Crystal, Space group, System, Theory, Lowest optical phonon frequency at Γ (imaginary shown as negative) [cm^-1]
tetragonal MnGaSn, "I4mm, no. 107", lattice parameters set to MnAlSn values, DFT-r2SCAN, 150.7
D019 Ni3Sn, -, +0.8% biaxial strain parallel to (10-10), DFT-PBEsol, 102.6
RbY2InS4, P-6m2, -, BEEF-vdW, 33.83
triclinic ZnTlAlSe3Te, "P1, no. 1", -1.5% biaxial strain parallel to (001), DFT-HSE06, 57.33